DFT results

Na4MgTe2Cl2 (I4/mmm) (-2.25% uniaxial strain along [110], other dimensions held) was studied in DFT-HSE06 (remark: doubtful: the step to a band edge, which was taken from another method's bands, may not hold here), where its theoretical E_g equals 1.40 eV. A 2D sheet of WSTe was studied in DFT-HSE06, where its theoretical E_g equals 1.74 eV. Within DFT (LDA), InAlSb2 (R3m) (on the lattice of GaAlSb2) is found to have a theoretical E_g of 0.70 eV. HfF2I2 (Cmmm) (+0.8% uniaxial strain parallel to [100]) was studied in HSE06@PBE, where its theoretical E_g equals 2.78 eV. As measured, GeBiSbTe4 (trigonal, R-3m) has a band gap of 0.2 eV. GeBiSbTe4 (C2/m) was studied in RPBE, where its theoretical E_g equals 0.00 eV. Y2CdSe4 (P3m1) (under 1.5 GPa) was studied in DFT-HSE06, where its theoretical E_g equals 1.09 eV. Within DFT-HSE06, ordered InP0.25As0.5Sb0.25 (Pmm2) is found to have a theoretical E_g of 0.34 eV. In experiments on Si3N4 (amorphous) at ambient pressure, the band gap is 5.0 eV (stoichiometric). Within r²SCAN0, β-Si3N4 (P63/m) (under 9 GPa) is found to have a theoretical E_g of 7.05 eV. CsAgF2 (P4/mmm) was studied in GW (G0W0 from PBE), where its theoretical E_g equals 3.62 eV. In experiments on unstrained AlN (wurtzite, P63mc), the band gap is 6.0 eV (300 K). Within PBEsol+D3(BJ), wurtzite AlN (P63mc) (+0.5% uniaxial strain parallel to [0001]) is found to have a theoretical E_g of 4.19 eV. ordered Ge0.25Si0.75C (P3m1) (-0.75% uniaxial strain parallel to [0001]) was studied in WC, where its theoretical E_g equals 1.92 eV. Within HSE06@PBE, NaLiClI (R3m) (at 1 GPa) is found to have a theoretical E_g of 4.21 eV.